Calculated properties

| compound | symmetry | system | theory | remark | result |
|---|---|---|---|---|---|
| VN (112̄0) | P6₃mc, #186 | t_film = 4.5 Å | PBEsol | - | mean NN distance 1.842 Å; z_max − z_min of the slab's atomic positions 3.086 Å; minimum atomic pair distance r_min 1.826 Å |
| ordered SnS₁.₅Se₀.₅ | Pm, #6 | sheet, layer count 2 | HSE06@PBE | - | computed direct band gap 1.721 eV |
| Mo2STe3 | P3m1 | neutral S vacancy, 24-atom cell, from the pure elements | PET-OMat-S (machine-learned potential) | doubtful: it includes the strain energy of another functional's geometry | E_f 3.20 eV |
| Ti₂CuAl₃ | Cm, #8 | - | PBE | - | unit cell dimension a 9.098 Å; unit cell dimension b 3.836 Å; cell parameter along the c axis 5.633 Å; crystal density 4.332 g/cm3; mean NN distance 2.700 Å; conventional unit cell angle β 110.5 ° |